DFT results

LAK with a full core hole on r²SCAN geometries predicts that an O atom (neighbours Ga at 1.82 Å (which has 4 O), Zn at 1.95 Å (4 O), Ga at 1.96 Å (3 O); 3.04 Å from the defect) at an O vacancy (charge 0; the missing O was bonded to 1 In and 2 Ga; nearest metals Ga at 1.5 Å, In at 1.7 Å, Ga at 2.5 Å, Zn at 3.3 Å and In at 3.4 Å) in low-density amorphous InGaZnO4 (5.53 g/cm³) (1 eV broadening, energy scale calibrated to ZnO's measured peak) (remark: such values missed their lab check; a learned potential made the glass) has an O K-edge absorption threshold (taken at a cross-section of 0.25 Mb) of 532.00 eV, an O K-edge XAS centroid (528–548 eV) of 538.84 eV, an O K-edge XAS peak position (1st of 3 peaks) of 535.6 eV, a photon energy of O K-edge absorption peak 2 of 3 of 540.7 eV and an oxygen K-edge NEXAFS peak position (3rd peak out of 3) of 545.3 eV.